Q: What does RPBE//r2SCAN+rVV10 give for the reaction 1/2 O2(g) → O(surface) on CoSi<sub>2</sub>(111) (Si/Co/Si trilayer termination) + 3.6 O/nm² (adsorbed on the bare surface) (1.10 nm² cell) (remark: not checked against measurements; a rebuilt layer, which a real surface needn't reach)?
A: The mean reaction energy (from zero up to this coverage) is -3.12 eV and the mean reaction energy (from 0.9 per nm² up to this coverage) is -3.43 eV.

Q: What does r2SCAN+rVV10 give for the reaction HBr(g) → Br(surface) + 1/2 H2(g) on Br/Nb(110) with 1.1 Br atoms nm⁻² adsorbed on the originally clean surface (0.92 nm² cell) (remark: this method missed its lab check)?
A: The mean reaction energy (from zero up to this coverage) is -3.03 eV.

Q: What does r2SCAN+rVV10 give for the reaction H(surface) + 1/2 F2(g) → F(surface) + 1/2 H2(g) on diamond(111), with one H on each top C atom, after replacing 4.6 H per nm² by F (0.88 nm² cell) (remark: this method missed its lab check on metals)?
A: The mean reaction energy (from zero up to this coverage) is -2.17 eV.

Task: estimate the r2SCAN+rVV10 result for the reaction 1/2 O2(g) → O(surface) on InP(110) slab, initially bare, with O surface coverage of 2.0 atoms per square nanometre (1.47 nm² cell) (remark: this method missed its lab check on metals; a rebuilt layer, which a real surface needn't reach).
Answer: mean reaction energy (from zero up to this coverage) -2.87 eV and mean reaction energy (from 0.7 per nm² up to this coverage) -3.45 eV

Task: estimate the RPBE//r2SCAN+rVV10 result for the reaction HCl(g) → HCl(surface, split or whole) on initially bare Cu2O(111), after adsorbing 7.3 HCl per nm² (1.24 nm² cell) (remark: not checked against measurements; a rebuilt layer, which a real surface needn't reach).
Answer: mean reaction energy (from zero up to this coverage) -0.98 eV and mean reaction energy (from 4.8 per nm² up to this coverage) -0.46 eV

Task: estimate the r2SCAN+rVV10 result for the reaction 1/2 H2(g) → H(surface) on GaN(10-10) slab, initially bare, with H surface coverage of 2.0 atoms per square nanometre (0.99 nm² cell) (remark: not checked against measurements).
Answer: mean reaction energy (from zero up to this coverage) -0.96 eV

Task: estimate the rev-vdW-DF2//r2SCAN+rVV10 result for the reaction O(surface) + H2S(g) → S(surface) + H2O(g) on bixbyite Y<sub>2</sub>O<sub>3</sub>(111) − 1.5 O/nm² + 1.5 S/nm² (exchange on the bare surface) (1.94 nm² cell) (remark: not checked against measurements).
Answer: mean reaction energy (from zero up to this coverage) -0.12 eV and mean reaction energy (from 0.5 per nm² up to this coverage) -0.07 eV